Computed values

CdTe, complex of P at the Te position and In at the Cd position, charge 0, atom: Cd with 1 P at 2.55 Å and 3 Te at 2.88 to 2.89 Å, 2.6 Å from the defect | PBEsol ΔSCF on r2SCAN geometries (remark: such values missed their lab check, which had only other elements) | core-level Cd 3d binding-energy shift (relative to the perfect crystal): -0.17 eV
InP, complex of P on the In site and Cd at the In position, charge -1, atom: Cd with 4 P at 2.53 to 2.63 Å, part of the defect | HSE06 ΔSCF on r2SCAN geometries (remark: such values missed their lab check, which had only other elements; one k-point can split like atoms by about 0.3 eV) | core-level Cd 3d binding-energy shift (relative to Cd on In's site at charge -1): 0.18 eV